First-principles data

| formula | space group | theory | remark | calculated k-mesh bandgap (can be wider than the actual bandgap, values under 0.1 eV given as 0) [eV] |
|---|---|---|---|---|
| TbCrC4 | Pbam, orthorhombic | GGA-PBE | 4f levels left out | 0.00 |
| Fe4SiO8 | P-1 | PBE+U | - | 2.36 |
| TmNiGe2 | Immm, orthorhombic | GGA-PBE | 4f levels left out | 0.00 |
| MnNiPt2O6 | Pbam, orthorhombic | PBE+U | - | 0.00 |
| Cd2FeSiO5 | P4/nmm, tetragonal | r²SCAN | - | 0.00 |
| Li5MnO4 | Aea2 | PBE+U | - | 1.34 |
| La11Co4Tl4In5 | Cmmm | GGA-PBE | - | 0.00 |
| Ca2Cu2CrO5 | Cmmm, orthorhombic | r²SCAN | - | 0.18 |
| La2Fe3AlSi | P21/c | GGA-PBE | - | 0.00 |
| Ba4MnFeO6 | Cc | r²SCAN | - | 0.78 |
| CaLaCo3O7 | P2_1, monoclinic | PBE+U | - | 1.29 |
| K2NiSi2O6 | Fdd2 | r²SCAN | - | 2.01 |
| EuOs2B2 | Fddd | PBE+U | - | 0.00 |
| LiSr2Fe3O6 | Fmmm, orthorhombic | r²SCAN | - | 0.00 |
| NaMnOF3 | P2_1, monoclinic | PBE+U | - | 0.87 |
| InFeF6 | P42nm | r²SCAN | - | 2.82 |